First-principles data

the aqueous cleavage of the Ge-O bond of Ge(GeH3)(OH)2-OGeH3 (a cluster model of germanium's native oxide) by F⁻, 3 further explicit waters, etchant at 1 mol/L, associative path / ωB97M-V/C-PCM//B3LYP-D4 (remark: this method missed its lab check; the change with temperature is unreliable) / log10 of the Eyring rate per bond in s⁻¹ (80 °C, 1 mol/L of etchant) 2.1
the aqueous cleavage of the Ta-O bond of TaO(OH)2-OTaO(OH)2 (a cluster model of Ta2O5) by two HF, 3 further explicit waters, etchant at 1 mol/L, its parts already together, a path on which the metal first binds the new group / ωB97M-V/C-PCM//B3LYP-D4 (remark: this method missed its lab check; rough, as its top isn't a saddle; the metal has fewer neighbors than in many solids, so may react far more easily than its film; the metal may hold too few waters; ωB97M-V's barriers on metals are below measured ones; forms with a further bridge, which can be much lower, were left out) / log10 of the Eyring rate per bond in s⁻¹ (25 °C, 1 mol/L of preassociated etchant) -3.4
HF-induced splitting of Si(OH)3-OSi(OH)3 (SiO2 model cluster) at its Si–O bond under aqueous conditions, with 1 more explicit water and 1 M etchant, adduct-forming associative path / ωB97M-V/C-PCM//B3LYP-D4 (remark: this method missed its lab check; the change with temperature is unreliable) / log10 of the Eyring rate per bond in s⁻¹ (80 °C, 1 mol/L of etchant) 0.6
reaction in water of the H2PO4⁻ anion with the silicon nitride model compound Si(NHSiH3)2(NH2)-NH2 to break the Si–N bond, explicit solvation by 3 further H2O, 1 mol dm⁻³ etchant, by an associative mechanism / LC-ωPBE-D3(BJ)/SMD//B3LYP-D4 (remark: this method missed its lab check; the change with temperature is unreliable; ωB97M-V's Si-N barriers are far below those from measured etch rates) / log10 of the Eyring rate per bond in s⁻¹ (80 °C, 1 mol/L of etchant) 7.5 / log10 of the Eyring rate per bond in s⁻¹ (160 °C, 1 mol/L of etchant) 6.7
Ge–Ge bond rupture on HF2⁻ attack in aqueous medium (germanium represented by the cluster Ge(GeH3)(OH)F–GeH3), explicit solvation by 3 further H2O, 1 mol dm⁻³ etchant, by an associative mechanism / PBE0-D3(BJ)/SMD//B3LYP-D4 (remark: this method missed its lab check; the change with temperature is unreliable; ωB97M-V's barriers for Ge and SiGe are far above those from measured etch rates) / log10 of the Eyring rate per bond in s⁻¹ (80 °C, 1 mol/L of etchant) -7.3
the aqueous oxidation of the Ge-Si bond of Ge(SiH3)3-SiH3 (a cluster model of SiGe) by H2O2 with NH3, 3 further explicit waters, etchant at 1 mol/L, its parts already together, multistep oxidation / PBE0-D3(BJ)/SMD//B3LYP-D4 (remark: this method missed its lab check; the change with temperature is unreliable; ωB97M-V's barriers for Ge and SiGe are far above those from measured etch rates) / log10 of the Eyring rate per bond in s⁻¹ (80 °C, 1 mol/L of preassociated etchant) 1.5
Sn–O bond cleavage in Sn(OH)3-OSn(OH)3 (a cluster model of SnO2) by F⁻ in aqueous solution, plus 4 explicit H2O, etchant conc. 1 M, route beginning with attachment of the incoming group to the metal / r²SCAN-D4/SMD//B3LYP-D4 (remark: this method missed its lab check; the change with temperature is unreliable; the metal has fewer neighbors than in many solids, so may react far more easily than its film; the metal may hold too few waters; ωB97M-V's barriers on metals are below measured ones; forms with a further bridge, which can be much lower, were left out) / log10 of the Eyring rate per bond in s⁻¹ (80 °C, 1 mol/L of etchant) 4.4
the aqueous cleavage of the Si-O bond of Si(CH3)3-OSi(OH)3 (a cluster model of a silylated oxide or low-k film) by H3PO4 with H3O⁺, 3 further explicit waters, etchant at 1 mol/L, its parts already together, direct path with no adduct / ωB97M-V/SMD//B3LYP-D4 (remark: this method missed its lab check) / log10 of the Eyring rate per bond in s⁻¹ (25 °C, 1 mol/L of preassociated etchant) -4.8